Computed values

Compound	Space group	System	Method	Remark	Result
La2AgHg	Fm-3m, #225	-	PBEsol	doubtful	density of states within about 0.2 eV of the Fermi energy 1.164 states/eV per atom
Ir5Ag	P4/mmm, #123	-	PBEsol	-	density of states within about 0.2 eV of the Fermi energy 0.894 states/eV per atom
Ga3BN3As	Cm, #8	at 9 GPa	v2-sregTM	-	density of states within about 0.2 eV of the Fermi energy 0.104 states/eV per atom
SnTaSTe3	P3m1, #156	-	rVV10	-	density of states within about 0.2 eV of the Fermi energy 0.861 states/eV per atom
Hf2Te	Cmcm	-	r2SCAN	-	density of states within about 0.2 eV of the Fermi energy 0.525 states/eV per atom
FeAg8	I4/mmm, #139	-	r2SCAN	-	density of states within about 0.2 eV of the Fermi energy 0.403 states/eV per atom; spin polarisation of the electronic states near the Fermi level -40.48 %; largest local magnetic moment (spin contribution) 3.098 Bohr magnetons
WAs	Pnma, #62	on the lattice of WP	HSE06	-	density of states within about 0.2 eV of the Fermi energy 0.260 states/eV per atom; shear modulus (VRH average) 147.8 GPa; Hill Young's modulus EH 389.0 GPa; Hill-averaged Poisson ratio 0.316; longitudinal wave speed cL in a polycrystal 6.051 km/s; polycrystalline shear wave velocity 3.141 km/s
HfZr4In	Cmmm	-	vdW-DF3-opt2	-	density of states within about 0.2 eV of the Fermi energy 1.125 states/eV per atom
RhCd3Cu4	I4/mmm, #139	-	r2SCAN	-	density of states within about 0.2 eV of the Fermi energy 0.350 states/eV per atom
ScIr2Ga	Fm-3m, #225	-	mBEEF	-	density of states within about 0.2 eV of the Fermi energy 0.094 states/eV per atom
Sc6BC	P2/m, #10	+1.6% biaxial strain in the (001) plane, other dimensions held	r2SCAN	-	density of states within about 0.2 eV of the Fermi energy 1.085 states/eV per atom; elastic strain energy 5.544 meV/atom; mean biaxial stress (tension positive) 2.682 GPa
SnPd2SbBi2	Cm, #8	-	rev-vdW-DF2	doubtful	density of states within about 0.2 eV of the Fermi energy 0.466 states/eV per atom
YPd5Al4	P4/mmm, #123	+1.5% uniaxial strain along [100], other dimensions held	HSE06	doubtful	density of states within about 0.2 eV of the Fermi energy 0.317 states/eV per atom
FeCo4Ga3	Pmmm	-	PBEsol	-	density of states within about 0.2 eV of the Fermi energy 0.501 states/eV per atom; spin polarisation of the electronic states near the Fermi level 31.25 %; largest local magnetic moment (spin contribution) 2.752 Bohr magnetons
W5Ir	Cmmm, #65	-	r2SCAN	-	density of states within about 0.2 eV of the Fermi energy 0.944 states/eV per atom
Mg2GaAl2	P2/m, #10	-	HSEsol+SOC	-	density of states within about 0.2 eV of the Fermi energy 0.346 states/eV per atom